GGA-PBEsol run on InGaN2 in Cm finished: atomic volume = 13.4 Å3/atom
PBE+U run on V6LiO15F in Amm2 finished: enthalpy of formation = -2.23 eV per atom
rVV10 run on ordered W0.5Mo0.5O3 in P2_1/m, +2% equibiaxial strain in (001), other strain components zero finished: ⟨dNN⟩ = 1.796 Å, distance from molybdenum to the closest atom in its first coordination shell = 1.692 Å, longest Mo–neighbour distance in the first coordination sphere = 2.208 Å
r²SCAN run on AlBP2 in P-4m2 finished: cell length a = 3.487 Å, c = 5.211 Å, ρ = 2.615 g/cm³, ⟨dNN⟩ = 2.120 Å
GGA-PBEsol run on Ag2SiTe3 in Cc finished: theoretical lowest direct bandgap = 0.233 eV
GGA-PBE run on tetragonal perovskite TiBaO3 finished: wavenumber of the lowest-lying optical phonon at the Brillouin zone centre (negative if imaginary) = -130.5 cm-1
MACE-MPA-0 (machine-learned potential) run on MnCoSn2 in P6/mmm finished: incompressibility = 99 GPa
GGA-PBE run on KLaTi2O6 (potassium lanthanum titanium oxide) in Pmm2 finished: atomic volume = 12.3 Å3/atom
PBE+D3(BJ) run on HfCl4 (hafnium chloride) in P2/c, +1.5% equibiaxial strain in (001), other strain components zero finished: theoretical lowest direct bandgap = 4.044 eV
GGA-PBEsol run on TaNbO5 (tantalum niobium oxide) in Pmn2_1, +3% axial strain in the [001] direction finished: theoretical E_gap = 2.20 eV
GGA-PBEsol run on Zn3TeO6 in R3 finished: hole effective mass (harmonic mean over directions) = 1.869 mₑ
rSCAN run on PbSr2GeO6 in Fm-3m (remark: doubtful: it includes the strain energy of another functional's geometry) finished: enthalpy of formation = -2.18 eV per atom